r²SCAN predicts that O interstitial at the asymmetric Σ27 (1 -4 1)/(-11 -4 5) grain boundary in bcc Mo (θ = 35.4°) (MLIP stability rank 8/87 (rank 1 most stable), solute coverage 0.79 atoms/nm²) (remark: not checked against measurements) has a segregation energy from its most stable site in bulk Mo (negative if bound) of -2.47 eV.